DFT results

| Crystal | Space group | Theory | Result |
|---|---|---|---|
| MnFe2Pd5 | Pbam | r²SCAN | manganese electric field gradient (V_zz) 1.94 ×10²¹ V/m²; (V_xx − V_yy)/V_zz at the Mn site 0.49; Mn NQCC (absolute value) 15.5 MHz; highest Mn NQR frequency 4.45 MHz; iron electric field gradient (V_zz) 5.19 ×10²¹ V/m²; (V_xx − V_yy)/V_zz at the Fe site 0.31 |
| SrPH | P2₁/m | r²SCAN | hydrogen electric field gradient (V_zz) 1.62 ×10²¹ V/m²; (V_xx − V_yy)/V_zz at the H site 0.01; H NQCC (absolute value) 0.112 MHz; highest H NQR frequency 0.084 MHz |